Simulation summary

According to PBE, the (11-20) trigonal intermetallic AuCuSn2 surface (space group P-3m1, trigonal) (4.3 Å slab) has an electronic DOS in a window of about ±0.2 eV centered on the Fermi energy of 0.502 states/eV per atom.